Calculated properties

## Mn1 Pt6 W1 (#123)
DFT-r2SCAN results
shear modulus G: 103 GPa
elastic modulus: 272 GPa

## Al12 C4 S1 Zr12 (#216), without spin polarization
DFT-r2SCAN results
atomic volume: 16.7 Å³/atom

## In1 S1 (#160)
the study of doping limits (r²SCAN+rVV10, against HSE06's band edges) results
n-type Fermi-level pinning position below the conduction band edge: -0.63 eV
Fermi-level limit for hole doping, measured upward from the top of the valence band: 0.03 eV

## Al1 Eu1 F5 (#71)
DFT-r2SCAN results
calculated density: 4.33 g/cc
E_hull (compound itself excluded from the hull): 57 meV/atom
cohesion energy: 5.38 eV atom⁻¹

## N1 Pt32 (#215), without spin polarization
DFT-r2SCAN results
calculated density: 20.77 g/cc
cohesion energy: 5.60 eV atom⁻¹
density of states at the Fermi energy: 1.546 per eV per atom

## Sr2Pd2In (C2/c)
DFT-r2SCAN results
net magnetization: 0.00 μB per atom

## Co2 Cu1 S4 (#227)
DFT-r2SCAN results
formation enthalpy: -0.52 eV atom⁻¹

## Sb2 Se5 Sn2 (#164)
HSE06+D3 results
theoretical E_gap: 0.27 eV

## Al1 C4 Ti3 (#221), dilute limit of Ta doping
DFT-r2SCAN results
E_sol(Ta): -4.22 eV
heat of solution of tantalum at its solubility limit: -2.30 eV
lattice volume change per dissolved tantalum atom: 2.9 Å^3

## Al1 H1 O4 Sr3 (#140), (101) surface
DFT-r2SCAN results
remark: may be polar
surface energy: 1.52 J/m2

## zinc-blende InP (F-43m), interstitial Cu
the study of a defect (r²SCAN, against HSE06's band edges) results
defect formation energy at mid-gap under the most favorable growth conditions: 0.96 eV
formation energy of the interstitial with the Fermi level at midgap, referenced to the pure element: 0.96 eV

## F6 Sc1 Tl1 (#148)
DFT-r2SCAN results
high-frequency dielectric constant ε_∞ (r2SCAN): 2.54

## Fe4 Pd1 (#69), (001) surface
RPBE results
ΔE_O (RPBE): -0.73 eV
ΔE_C (RPBE): 1.02 eV
DFT-RPBE ΔΔE_ads(C − O): 1.745 eV

## C1 Ta1 Ti1 (#156), (0001) surface
DFT-r2SCAN results
surface energy: 2.28 J/m2

## Co2 Ge2 Th1 (#139), (001) surface, slab: large
DFT-r2SCAN results
E_ads(O) from r2SCAN: -2.02 eV

## Ge1 Mg1 O6 Te1 (#163)
DFT-HSE06 results
theoretical smallest direct gap: 4.83 eV